Calculated properties

Zr3Ti3NiSb2 (P31m), Ag substituting for Ti, 1 in 9 / GGA-PBEsol / substitution energy: 0.53 eV
Hf2MnRh (P4/mmm), Cu_Mn center, 1 in 8 / HSE / substitution energy: -0.37 eV
InGa6As6Sb (Cm), Si_Ga center (site 5 of 6), 1 in 18 / GGA-PBEsol (remark: doubtful) / substitution energy: 1.19 eV
TaMo3Ge7Si (Pm), W_Mo center (next to 9 Ge), 1 in 6 / HSE / substitution energy: 0.62 eV